La2YSbO7 (Imma)
functional: r2SCAN with spin–orbit coupling
spin splitting ΔEVB: 0.00 meV
k-linear spin-splitting coefficient of the valence band: 0.00 eV Å
conduction-band spin splitting: 0.00 meV
conduction band spin splitting parameter αc: 0.00 eV Å